Calculated properties

ZnTiO3 in Pnma
functional: DFT-HSE06
calculated minimum direct band gap: 3.787 eV
observed: ZnTiO3 (R-3): band gap 3.1 eV

AgSnBi in F-43m
functional: DFT-r2SCAN
ΔE$_{f}$: 0.13 eV atom⁻¹

SrMgCu$_{2}$Hg$_{2}$ in No. 164
functional: DFT-r2SCAN
frequency of the lowest Γ-point optical mode (negative values denote imaginary frequencies): 50.60 cm-1

TiWP$_{2}$ in No. 164
functional: HISS
cell volume per atom: 14.3 Å^3/atom

LaSc$_{2}$AlN$_{4}$ in No. 47
functional: TASK
calculated minimum direct band gap: 0.540 eV

InAl$_{4}$Sb$_{4}$As in No. 8
functional: PBEsol+D3(BJ)
cell volume per atom: 28.3 Å^3/atom

chalcopyrite BeSiN2 in I-42d
functional: DFT-r2SCAN
lattice constant a: 4.054 Å
unit-cell edge length c: 8.120 Å
density ρ: 3.242 g/cm3
mean nearest-neighbour (NN) spacing: 1.749 Å
observed: BeSiN2 (wurtzite, P63mc): density 3.12 g/cm³ (pycnometric)

LuAl in No. 221, +1.6% uniaxial deformation along [001]
functional: DFT-PBEsol
remark: without LO-TO splitting
highest phonon wavenumber at q = 0 (without LO–TO splitting): 239 cm-1

delta′-NbN in P63/mmc, at 5 GPa
functional: DFT-r2SCAN
remark: without LO-TO splitting
highest phonon wavenumber at q = 0 (without LO–TO splitting): 680 cm-1

MoW$_{2}$N$_{6}$ in No. 21
functional: DFT-r2SCAN
effective mass of electrons: 0.26 mₑ

PbGe$_{5}$Si$_{2}$ in No. 156
functional: DFT-r2SCAN
electronic density of states near the Fermi level (within about 0.2 eV): 0.113 states/eV per atom

In2GeSTe2 in P3m1
functional: PET-OMat-S (machine-learned potential)
elastic stiffness constant C$_{44}$: 14.44 GPa
Poisson's ratio ν$_{H}$ in the Hill approximation: 0.314
polycrystalline longitudinal sound velocity: 3.062 km/s
polycrystalline shear wave velocity: 1.595 km/s
elastic Debye temperature θ$_{D}$: 176.4 K

HfTaAg in No. 129
functional: DFT-r2SCAN
frequency of the lowest Γ-point optical mode (negative values denote imaginary frequencies): 74.81 cm-1

ZnMoF6 in R-3
functional: PBEsol+SOC
calculated band gap: 0.00 eV

In$_{2}$Ga$_{2}$AsSb$_{3}$ in No. 115, lattice parameters set to In$_{2}$Al$_{2}$AsSb$_{3}$ values
functional: HSEsol
calculated minimum direct band gap: 0.295 eV

MgCd4S2Se3 in R3m, -4.5% uniaxial strain along [0001], other dimensions held
functional: DFT-HSE06
calculated minimum direct band gap: 1.979 eV
strain energy: 15.38 meV per atom
stress along the uniaxial loading direction (positive for tension): -4.081 GPa

TiMoS$_{4}$ in No. 160
functional: GFN1-xTB (tight binding)
remark: doubtful: it relaxed to a cell whose proportions differ from the given one's by over 8%
calculated band gap: 0.05 eV

Ti2CuPtGa2 in P-6m2
functional: DFT-HSE06
calculated band gap: 0.00 eV

LiZnPtSn in No. 216
functional: DFT-PBEsol
cell volume per atom: 15.6 Å^3/atom

Ba$_{2}$WO$_{5}$ in No. 62, +1% uniaxial deformation along [001]
functional: DFT-r2SCAN
frequency of the lowest Γ-point optical mode (negative values denote imaginary frequencies): 42.63 cm-1
average ε$_{∞}$: 4.214
long-wavelength index of refraction (isotropic average): 2.053

TiCu$_{2}$Pt$_{2}$ in No. 139
functional: DFT-HSE06
frequency of the lowest Γ-point optical mode (negative values denote imaginary frequencies): 102.2 cm-1

Cs2MgBr4 in I4/mmm
functional: DFT-r2SCAN
cell volume per atom: 37.1 Å^3/atom

Mg$_{4}$CdZnSe$_{6}$ in No. 10
functional: PET-MAD-S 1.6 (machine-learned potential)
cell volume per atom: 20.7 Å^3/atom

ZrGe$_{2}$S$_{5}$Te in No. 8
functional: vdW-DF3-opt1
remark: doubtful
effective mass of electrons: 0.40 mₑ